Calculated properties

(1 0 1)-oriented RuNi surface in P4/mmm, film thickness 8.5 Å by DFT-PBE → γ_surf 2.02 J/m2
(0 0 1)-oriented Nb2TaCN2 surface in Immm, film thickness 4.7 Å by PET-MAD-S 1.6 (machine-learned potential) → γ_surf 2.05 J/m2
(0 0 1)-oriented orthorhombic PdSi surface, film thickness 12.4 Å by SevenNet-l3i5 (machine-learned potential) → γ_surf 1.22 J/m2
(0001)-oriented TiGe surface in P6_3/mmc, film thickness 12.7 Å by DFT-PBE → γ_surf 1.22 J/m2
(1 0 0)-oriented Cu3InO2 surface in P2, film thickness 4.5 Å by DFT (LDA) (remark: doubtful: it includes the strain energy of another functional's geometry) → γ_surf 0.74 J/m2
(0 1 0)-oriented ordered W0.5Mo0.5 surface in Cmmm, film thickness 18.0 Å by EAM (force field) → γ_surf 2.38 J/m2
(1 1 0)-oriented chalcopyrite GaAgSe2 surface, film thickness 4.2 Å by vdW-DF-C09 → γ_surf 0.43 J/m2
(0 1 0)-oriented M'-type TaYO4 surface, film thickness 11.1 Å by MACE-MPA-0+D3(BJ) (machine-learned potential) → γ_surf 0.92 J/m2
(1 0 0)-oriented ordered Hf0.5Zr0.5O2 surface in Pmmn, film thickness 3.5 Å by DFT-PBE (remark: doubtful: it includes the strain energy of another functional's geometry) → γ_surf 0.91 J/m2
B2 IrAl in Pm-3m, (110) surface, 4.2 Å film by PET-OMat-S (machine-learned potential) → γ_surf 2.03 J/m2
(1 1 0)-oriented chalcopyrite GaCuSe2 surface, film thickness 8.0 Å by PBEsol+U (remark: doubtful: it includes the strain energy of another functional's geometry) → γ_surf 0.43 J/m2
In2Al2S5O in C2, (100) surface, 9.1 Å film by DFT-PBEsol → γ_surf 0.51 J/m2